Simulation summary

| Formula | Symmetry | Theory | Remark | ΔE_mix vs. Amm2 Cu₂HgSnSe₄ and Amm2 Cu₂HgPbSe₄ [meV atom⁻¹] |
|---|---|---|---|---|
| orthorhombic Cu₄Hg₂SnPbSe₈ | Imm2 | optB88-vdW | doubtful: it includes the strain energy of another functional's geometry | -2.095 |